DFT results

r2SCAN+rVV10 shifted to the HSE06 gap run on SrAgScTe2Se (Cmcm) finished: refractive index at long wavelengths = 2.93, electronic permittivity = 8.58, refractive index at 589 nm = 3.39, birefringence at long wavelengths = 0.123, birefringence at 589 nm = 0.064, onset of direct absorption at 1 per μm = 1.63 eV
r2SCAN+U+rVV10 shifted to the HSE06 gap run on Ra2VCl6 (P21/c) finished: refractive index at long wavelengths = 1.85, electronic permittivity = 3.42, refractive index at 589 nm = 1.88, birefringence at long wavelengths = 0.003, birefringence at 589 nm = 0.003, Abbe number = 42